Simulation summary

Compound; Space group; Case; Functional; Remark; Result
CaF2; Pnma; Er substituting for Ca, 1 in 8; DFT-HSE06; -; "computed occupied-unoccupied gap 1.796 eV; total magnetic moment per cell 2 Bohr magnetons; largest atomic spin magnetic moment 2.002 Bohr magnetons"
Pb8Cd4Sn4AsTe15; Cm; -; DFT-HSE06; -; computed occupied-unoccupied gap 0.000 eV
RbC2N2I3; Pmmn; neutral nitrogen-site vacancy, supercell of 32 atoms; DFT-HSE06; -; "computed occupied-unoccupied gap 1.686 eV; total magnetic moment per cell 1 Bohr magnetons"
Mn2RuC6N6; P-31m; neutral manganese-site vacancy, supercell of 30 atoms; GW (G0W0 from HSE06); -; computed occupied-unoccupied gap 3.183 eV
Sn3Si4Ge7; R3; neutral Si vacancy (site 1 of 2), 28-atom cell; DFT-PBEsol; -; computed occupied-unoccupied gap 0.000 eV
InGa2PSb2; P3m1; -; r²SCAN+D3(BJ); -; computed occupied-unoccupied gap 0.000 eV
PdSe2; P21/c; Te substituting for Se, 3.12% Te; rVV10; -; computed occupied-unoccupied gap 0.000 eV
ZrSn4S4Se6; P3m1; P substituting for Se (site 4 of 6), 1 in 18; rVV10; -; computed occupied-unoccupied gap 0.000 eV
Hf3TiS4Se4; -; Cl substituting for S (site 4 of 4) in a sheet, 1 in 12; DFT-HSE06; -; computed occupied-unoccupied gap 0.743 eV
SnGe7Se3Te5; Pm; phosphorus atom occupying a tellurium lattice site (site 2 of 5), 1/10 substitution; DFT-HSE06; -; computed occupied-unoccupied gap 0.000 eV
Ga4Al2PSb5; P3m1; -; DFT-r2SCAN; -; computed occupied-unoccupied gap 0.181 eV
BiAlO3; P4mm; germanium atom occupying a bismuth lattice site, 1/8 substitution; DFT-r2SCAN; -; computed occupied-unoccupied gap 0.672 eV
Cu3Ga3Se2Te4; Cc; P substituting for Se (site 1 of 2), 1 in 4; DFT-HSE06; doubtful: the run may have ended in a false, metastable or unconverged electronic or spin state; computed occupied-unoccupied gap 0.000 eV
Li2VGeO5; P4/nmm; magnesium atom occupying a lithium lattice site, dopant: Mg, 12.5%; DFT-HSE06; -; "computed occupied-unoccupied gap 0.048 eV; total magnetic moment per cell 5 Bohr magnetons; largest atomic spin magnetic moment 1.156 Bohr magnetons"
Pb2Sn4S3Se3; P3m1; neutral S-on-Sn antisite (site 4 of 4), 36-atom cell; DFT-r2SCAN; -; computed occupied-unoccupied gap 0.000 eV
Hf2TiPd4As4; P1; neutral hafnium on the arsenic site (next to 2 Hf, 4 Pd and 2 Ti), supercell of 33 atoms; DFT-HSE06; -; computed occupied-unoccupied gap 0.000 eV